First-principles data

(100)-oriented Mg<sub>2</sub>ZnO<sub>3</sub> surface in Cmc2<sub>1</sub>, #36, 14.7 Å film by HSE -> EA 2.35 eV
(11-20)-oriented InAlAsSb surface in P3m1, #156, 8.6 Å film by HLE16 -> EA 4.54 eV
BiPO<sub>4</sub> (bismuth(III) phosphate) in Cmcm, #63, (100) surface, 10.5 Å film by HSE -> EA 3.59 eV
SiTe (silicon monotelluride) in Cmc2<sub>1</sub>, #36, atomically thin sheet, 2 layers by HSE06+D3 -> EA 3.72 eV
(11-20)-oriented K<sub>2</sub>AgCoH<sub>6</sub> surface in P-3m1, #164, 11.2 Å film by BLYP -> EA 1.93 eV
(11-20)-oriented YInSe<sub>2</sub> surface in R3m, #160, 6.1 Å film by r2SCAN+SOC -> EA 2.88 eV
InGa<sub>3</sub>Se<sub>3</sub>S, neutral Ga<sub>In</sub> center in a sheet, 32-atom cell by BLYP -> EA 3.81 eV
ordered Cd<sub>0.5</sub>Hg<sub>0.5</sub>Te, thin (001)-oriented layer, about 12 Å thick (on the ordered crystal's own axes) by TASK -> EA 3.22 eV
pyrite PdN2 in Pa-3, (110) surface, 3.4 Å film by HLE17 -> EA 5.51 eV
(11-20)-oriented ScAgTe<sub>2</sub> surface in R3m, #160, 6.3 Å film by LDA -> EA 4.66 eV
Mg<sub>2</sub>CoBr<sub>6</sub> in P-31m, #162, atomically thin sheet, 2 layers by HSE -> EA 4.05 eV
Sc<sub>2</sub>STe<sub>2</sub> in Cm, #8, atomically thin sheet, 2 layers by LDA (remark: doubtful: the k-points may have missed a band edge, or a crossing of bands) -> EA 5.07 eV